Calculated properties

DFT (r2SCAN) predicts that CaNiPN (space group No. 129) has a width of hyperbolic range of 0.31 eV and a mean interband ε2 from 800 to 2500 nm of 5.9.